Computed values

We ran SCAN on ZnMg2O3 (#164) (remark: doubtful: it includes the strain energy of another functional's geometry) and found that its ΔE_f is -2.57 eV per atom. When Ta6O (#12) is calculated with PET-MAD-S 1.6 (machine-learned potential), the volume is 16.3 A^3/atom. We ran PBEsol on AlCo2Nd2 (#71) (remark: doubtful: the average over energy may be far from the value at the Fermi level itself, and can even change the other way) and found that its average DOS within approximately ±0.2 eV of the Fermi level is 2.817 states/eV per atom. When ordered Ti0.5Hf0.5N (#166) (under an applied pressure of 4 GPa) is calculated with r2SCAN, the unit-cell parameter a is 3.102 angstrom, the lattice constant c is 15.04 angstrom, the ρ is 10.11 g/cm³, the average distance from each atom to its closest neighbor is 2.177 angstrom, the shortest Hf–X distance (X in the first shell) is 2.205 angstrom and the longest Hf bond length in the first coordination shell is 2.205 angstrom. When NiIrCoTa (#47) is calculated with HSE03, the computed band-gap energy is 0.00 eV. When Cd2Al2Te5 (P-3m1) is calculated with MACE-MPA-0+D3(BJ) (machine-learned potential), the G_H is 9.16 GPa, the modulus of elasticity (Hill average) is 24.98 GPa, the C11 is 52.69 GPa, the C12 is 31.01 GPa, the C13 is 16.03 GPa and the C33 is 48.02 GPa. When PbSnSeTe (#129) is calculated with LDA, the computed band-gap energy is 0.00 eV. We ran PBEsol on Nb2Si3C5 (#119) and found that its computed band-gap energy is 0.00 eV.